Calculated properties

formula, space group, theory, result
KNa3Ni4F12, #6, PBE+U, lattice parameter along the a axis 5.528 Å; unit-cell parameter b 7.903 Å; unit-cell parameter c 5.619 Å; conventional unit-cell parameter β 90.40 °
GaBNP, #187, rVV10, E_f -0.10 eV per atom